Compound	Space group	Case	Functional	Remark	Result
tetragonal PbNi4Co9Ca6	I4/mcm, no. 140	-	r2SCAN meta-GGA	the magnetic order is undecided	largest atomic moment 1.95 μB; magnetisation 0.54 T; size of the spin polarisation at Fermi level 52 %; lead of parallel spins over the best other order 2 meV per magnetic atom
rhombohedral Ho2S3	R-3c, no. 167	-	r2SCAN+rVV10	4f moments left out	net moment 0.0 μB per atom
rhombohedral Ni4BaO8	R-3m, no. 166	element: Ni	PBEsol+U+V	-	mean U by linear response 9.55 eV; mean V to the ligands by linear response 1.28 eV; d share of the valence-band top by PBEsol+U+V 18 %
Mg6Ni7Be16	Fm-3m	-	r2SCAN meta-GGA	-	net moment 0.0 μB per atom
tetragonal Ir2CaSi2	I4/mmm, no. 139	-	DFT (PBE)	-	net moment 0.0 μB per atom
tetragonal CrLi2SiN4	I-4, no. 82	-	r2SCAN meta-GGA	-	net moment 0.0 μB per atom
triclinic PtSe2Br6	P-1, no. 2	-	r2SCAN+rVV10	-	volume 30 Å³ per atom
orthorhombic VNiO4	Cmcm, no. 63	-	r2SCAN+U	-	volume 11 Å³ per atom
orthorhombic SnMnTi	Cmmm, no. 65	-	r2SCAN meta-GGA	-	calculated band gap 0.0 eV
monoclinic MnAgO2	C2/m, no. 12	start: HSE06	spin-polarised G₀W₀@HSE06	-	margin from the conduction edge up to the lowest empty d level by G0W0 from HSE06 0.00 eV
monoclinic Pd4Rb7O8	C2/m, no. 12	-	r2SCAN meta-GGA	-	energy of formation -1.1 eV per atom
trigonal Pt2K3RbC4	P-3m1, no. 164	-	r2SCAN+rVV10	-	energy of formation -0.1 eV per atom